DFT results

* Ba-Cu-Pd-Zn compound Ba2CuPd3Zn4 (#21), uniaxial strain ∥ [100]: +1%: PBEsol V/N 20.1 A^3/atom
* Ba3SiS4O (#160): DD-PBE0 calculated band-gap energy 4.56 eV
* Ni-Au-Zn compound Ni2AuZn (#123), pressure: 7.5 GPa: PBEsol+DMFT largest screened d-shell local moment in the paramagnetic phase 0.219 Bohr magnetons, maximum instantaneous local moment of a d shell 0.965 Bohr magnetons, mass enhancement m*/m 1.872
* Ti-Fe-In compound Ti2Fe2In (#127): r2SCAN (remark: doubtful) E_f -0.11 eV per atom
* Ru-Co-Rh compound Ru3Co2Rh3 (#25), pressure: 5 GPa: PBEsol net spin moment 0.24 μB per atom
* beryllium telluride (BeTe) (#216), under +6.75% shear between [110] and [001]: HSE06 nearest-neighbor distance averaged over all atoms 2.399 Å, shortest Te–neighbor distance in the first coordination shell 2.399 Å, maximum distance from Te to its first-shell neighbors 2.483 Å
* Sr-Pd-Ag compound Sr2Pd2Ag (#71): PBEsol (remark: without LO-TO splitting) highest optical phonon frequency at Γ 170 cm⁻¹
* Ni-Pt-Mn compound Ni2PtMn (#47): PBEsol density of electronic states g(E) within roughly 0.4 eV on either side of the Fermi level 1.445 states/eV per atom, highest Gamma-point phonon wavenumber of the calculated cell 253.8 cm⁻¹, max. atomic spin moment ms 3.120 Bohr magnetons
* Hf5RhIr4 (P4/mmm), on the lattice of Hf5RhCo4: r2SCAN density of electronic states g(E) within roughly 0.2 eV on either side of the Fermi level 0.964 states/eV per atom
* strontium niobium oxide (SrNb2O6) (#162), -1.6% isotropic strain within the (0001) plane: HSE06 (0001) out-of-plane strain 1.634 %
* In3Al3As4P2 (#8): r2SCAN-L hole effective mass (harmonic mean over directions) 0.248 m_0
* Ag3PO4 (#215): MS0 (remark: doubtful: the gap is so narrow that the bands may be crossed or inverted) calculated minimum direct energy gap 1.374 eV